hybrid DFT (HSE06) run on Na5NpS5 (C2/m) finished: calculated energy band gap = 1.75 eV
r2SCAN+rVV10 run on C3H5ClCu2N4S (C2/c) finished: nearest-neighbour C–H distance = 1.09 angstrom, NN N–N separation = 1.31 angstrom, nearest-neighbour C–N distance = 1.34 angstrom, nearest-neighbour C–S distance = 1.74 angstrom, nearest-neighbour Cu–N distance = 1.96 angstrom, nearest-neighbour Cu–Cl distance = 2.33 angstrom
DFT (r2SCAN) run on BaNp4O12 (C2/m) finished: nearest-neighbour Np–O distance = 1.89 angstrom, nearest-neighbour Ba–O distance = 2.84 angstrom
r2SCAN+rVV10 run on EuGe3I8 (P3m1) finished: magnetic moment per atom = 0.58 μB per atom
r2SCAN+rVV10 run on Ca3GeBr2 (Immm) finished: convex hull distance ΔE_hull = 18 meV/atom, atomization energy per atom = 3.78 eV/atom, ρ = 3.43 g/cm³
DFT (r2SCAN) run on Y2Rh3Sb (P63/mmc) finished: density of states at the Fermi energy = 0.45 per eV per atom
r2SCAN+rVV10 run on Na4NpSe5 (I4/m) finished: size of the spin moment per neptunium atom with spin-orbit interaction included = 1.84 μ_B
DFT (r2SCAN) run on LaMo2SbO9 (C2/c), 121Sb Mössbauer spectrum finished: isomer shift at Sb nuclei (InSb standard) = -3.78 mm/s, Sb quadrupole interaction eQV_zz = 17.63 mm/s, electric field gradient (EFG) Vzz at antimony nuclei = -40.2 ×10²¹ V/m², asymmetry parameter η of the Sb EFG tensor = 0.06
DFT (r2SCAN) run on zinc dichromate (P21) finished: nearest-neighbour Cr–O distance = 1.56 angstrom, nearest-neighbour Zn–O distance = 1.94 angstrom
r2SCAN shifted to the HSE06 gap run on copper chromate (C2/c) finished: n (E ∥ b, λ = 589 nm) = 2.08, refractive index at 589 nm at 21° to the c axis = 2.34, refractive index at 589 nm in a direction 20° from the a axis = 2.35
hybrid DFT (HSE06) run on K2IrTe3O12 (C2/m) finished: max. abs. magnetic moment per Ir atom (within atomic spheres) = 0.50 μ_B
r2SCAN+rVV10 run on C10H12MoO2S4 (P-1) finished: effective hole mass 11° away from the [111] direction = 1.2 m_0, effective mass of holes at 15° to the b-axis = 2.4 m_0, hole effective mass at 17° from the a axis = 20 m_0
hybrid DFT (HSE06) run on V2Se9 (C2/c) finished: calculated minimum direct band gap = 1.74 eV
r2SCAN+rVV10 run on C13H8Br3CuN2O (Pc) finished: elastic modulus c46 = 1.8 GPa
hybrid DFT (HSE06) run on Co2Mn(PO4)2 (P21/c) finished: max. abs. magnetic moment per Mn atom (within atomic spheres) = 4.25 μ_B, max. abs. magnetic moment per Co atom (within atomic spheres) = 2.57 μ_B
r2SCAN+rVV10 run on Mn2Zr3Se8 (C2/m) finished: largest local spin moment inside an integration sphere = 4.32 μ_B